First-principles data

Nb3Ni2Si3 (130) [Cmcm, #63] (non-spin-polarized) was studied in r2SCAN, where its surface energy equals 2.2 J/m².